Simulation summary

DFT-PBE run on TaHfSi2 (Cmmm) finished: E_form = -0.33 eV/atom
AM05 run on CoPtGeSi (Pmc2_1), -4.5% uniaxial strain along [100], other dimensions held finished: near-Fermi-level density of states (DOS, window half-width ≈ 0.2 eV) = 0.287 states/eV per atom
SevenNet-l3i5+D3(BJ) (machine-learned potential) run on GaInS2 (P6_3mc) (remark: without LO-TO splitting) finished: highest optical phonon frequency at Γ = 316 cm-1
DFT-PBE run on marcasite-type RuAs2 (Pnnm) finished: G_Hill = 106.3 GPa, isotropic Young's modulus in the Voigt–Reuss–Hill (VRH) scheme = 258.1 GPa, Poisson's ratio νH in the Hill approximation = 0.214, polycrystalline longitudinal elastic wave velocity vl = 6.007 km/s, polycrystalline shear wave velocity = 3.624 km/s
revPBE run on nickel monoarsenide (NiAs) (F-43m) finished: E_form = 0.21 eV/atom [lab value: NiAs (hexagonal, P63/mmc): formation enthalpy -72 kJ/mol, or -0.373 eV/atom (298 K)]
PET-MAD-S 1.6 (machine-learned potential) run on BaCaF4 (R-3m), +1% biaxial strain in the (0001) plane finished: volume = 16.8 Å³ per atom
GW (G0W0 from PBE) run on GaAlN2 (P3m1) finished: calculated E_gap = 4.05 eV
MACE-MPA-0 (machine-learned potential) run on ilmenite cadmium metatitanate, -2% biaxial strain in the (0001) plane finished: energy difference ΔE with respect to the unstrained lattice = 9.618 meV per atom, average of the two in-plane principal stresses (tension taken as positive) = -6.376 GPa
SevenNet-l3i5 (machine-learned potential) run on TaZr3Hf2N6 (P3m1), -3% biaxial strain in the (0001) plane finished: volume = 11.3 Å³ per atom
rVV10 run on PbSiCSn (R3m), +0.75% shear strain between [1-100] and [0001] finished: calculated E_gap = 0.00 eV
PET-MAD-S 1.6 (machine-learned potential) run on Zr2Ti3N5 (R-3m), +0.5% biaxial strain in the (0001) plane finished: energy difference ΔE with respect to the unstrained lattice = 0.648 meV per atom, average of the two in-plane principal stresses (tension taken as positive) = 1.930 GPa
DFT (LDA) run on SnPb2I6 (P3m1), +1.5% biaxial strain in the (0001) plane finished: electron effective mass m* = 0.33 m0